At the transition-state theory on HSE06-D3(BJ)//r2SCAN+rVV10 level, the reaction Hf(NEtMe)4 → HfC12H32N4(H)* (in which the surface's O-H bond parts, with what it took from the surface in brackets; Hf(NEtMe)4 = tetrakis(ethylmethylamido)hafnium) at a full inhibitor layer of butanethiol (bound by BuSH + OH* → C4H9S* + H2O; 3.3 per nm²) on amorphous HfO<sub>2</sub> film surface with an areal OH density of 6.7/nm² (1.19 nm² supercell, gas pressure 10 Pa) (remark: not checked against measurements; from a constrained structure, not a true saddle; one patch of a glass that a learned potential made; the product can fall back, so it assumes a further step that takes 1 s; the top may be a constrained point on the way into the layer; with estimated vibrations) shows a log10 of the net turnover frequency in s⁻¹ at 250 °C, neglecting competing reactions of -6.1 and a log10 of the net turnover frequency in s⁻¹ at 350 °C, neglecting competing reactions of -8.1.
According to transition-state theory on rev-vdW-DF2//r2SCAN+rVV10, the reaction O-[C6H15Si]* + Ru(EtCp)2 → O-Ru(EtCp)* + [C6H15Si]EtCp (Ru(EtCp)2 = bis(ethylcyclopentadienyl)ruthenium) at a full inhibitor layer of (tert-butyl)(dimethylamino)dimethylsilane (bound by SiMe2(tBu)(NMe2) + H* → SiC6H15* + C2H7N; 2.1 per nm²) on amorphous SiO2 with 4.1 OH per nm² (1.45 nm² cell, gas at 10 Pa) (remark: not checked against measurements; from a constrained structure, not a true saddle; one patch of a glass that a learned potential made; the final products' energy is unknown; the slab has a lower form; with estimated vibrations) has a log10 of the net turnover frequency in s⁻¹ at 150 °C, neglecting competing reactions of -68.7, a log10 of the net turnover frequency in s⁻¹ at 250 °C, neglecting competing reactions of -56.2 and a log10 of the net turnover frequency in s⁻¹ at 350 °C, neglecting competing reactions of -47.7.
At the transition-state theory on r2SCAN+rVV10 level, the reaction Ru(tmm)(CO)3 → C7H5O3Ru* + H* (by C-H scission; Ru(tmm)(CO)3 = tricarbonyl(trimethylenemethane)ruthenium) at a full inhibitor layer of pyridine (bound by pyridine → C5H4N* + ½ H2; 4.7 per nm²), less one molecule per cell, on W (110), bare (1.48 nm² supercell, gas pressure 10 Pa) (remark: not checked against measurements; assumes that the H is carried off; the inhibitors move aside, over an unknown barrier; the top may be a constrained point on the way into the layer; with estimated vibrations) shows a log10 of the net turnover frequency in s⁻¹ at 150 °C, neglecting competing reactions of 0.4, a log10 of the net turnover frequency in s⁻¹ at 250 °C, neglecting competing reactions of -0.3 and a log10 of the net turnover frequency in s⁻¹ at 350 °C, neglecting competing reactions of -0.8.